- BaNi5Ge3 in Cmcm: DFT (r2SCAN) E_f -0.40 eV atom⁻¹
- Gd6NiTe2 in P-62m, temperature: 300: Boltzmann equation in PET-OMat, on a structure that the potential relaxed and DFT didn't (remark: without scattering by electrons or spins; metallic, and in good metals electrons carry most of the heat; the lattice part leaves out scattering by electrons, so may be too high) average κL at 300 K (MLIP, BTE) 1.82 W/m·K, lattice contribution to the thermal conductivity at 300 K, maximum over all directions (Boltzmann transport, machine-learnt potential) 2.30 W/m·K, LTC in the most thermally resistive direction at 300 K from the phonon Boltzmann equation with MLIP force constants 1.57 W/m·K, MLIP-based Boltzmann-transport lattice thermal conductivity anisotropy (highest/lowest direction) at 300 K 1.46, MLIP-BTE average κ_lat at 300 K with no isotope scattering 1.84 W/m·K, κL along a at 300 K (MLIP, BTE) 1.57 W/m·K
- HfMoAl in Cmcm: r2SCAN, for the best-conducting or the mean polarisation (remark: above a zero of ε1 at 1.16 eV that is too damped to count) energy ħω_pl of the lowest plasma resonance (highest-conductivity or mean polarisation) 19.21 eV
- ternary skutterudite Ge3Ir2Se3 in R-3: DD-r2SCANH with spin-orbit coupling DD-r²SCANH Eg(min. direct) − Eg(fundamental) 0.00 eV
- GeS2 in P4_2/nmc: full matrix elements in PBEsol, on HSE06's bands μh from full matrix elements 11 cm²/Vs
- pseudobrookite-type CoTi2O5, gap: HSE06, wavelength: 589, thickness: 500: r2SCAN+U with independent particles and HSE06's gap polarization anisotropy of the absorption onset 0.07 eV, abs. coeff. (589 nm) 0.00 per μm, theoretical maximum solar cell efficiency for a film 500 nm thick 1.1 %, electronic contribution to the relative permittivity at the independent-particle level 4.88, V-number 18.0
- InSn2Te3 in P-3m1, (10-10) facet: r2SCAN+rVV10 surface energy γ 0.41 J m⁻²
- Ca5VO6 in C2/m: DFT (r2SCAN) G 85 GPa, Young's modulus (Y) 208 GPa